CsCl-type LiAg (Pm-3m, No. 221) | r²SCAN | formation enthalpy: -0.2 eV atom⁻¹
Sr2AuSi3 (Fddd) | r²SCAN | formation enthalpy: -0.7 eV atom⁻¹
OsIr<sub>2</sub>ZnGa<sub>2</sub>Ge<sub>2</sub> (P-4n2, No. 118) | r²SCAN | formation enthalpy: -0.3 eV atom⁻¹
Cu<sub>3</sub>Au<sub>3</sub>Sn<sub>4</sub>Si<sub>6</sub>P<sub>12</sub> (R3m, No. 160) | HSE | formation enthalpy: -0.2 eV atom⁻¹
Li<sub>3</sub>LaAt<sub>6</sub> (C2/m, No. 12) | r²SCAN+rVV10 | formation enthalpy: -1.3 eV atom⁻¹
Sn6Ge (P42/ncm) | r²SCAN | formation enthalpy: 0.1 eV atom⁻¹
Li<sub>2</sub>BeSiS<sub>4</sub> (I-4, No. 82) | HSE | formation enthalpy: -1.2 eV atom⁻¹
strontium orthostannate (Pbam, No. 55) | r²SCAN | formation enthalpy: -2.6 eV atom⁻¹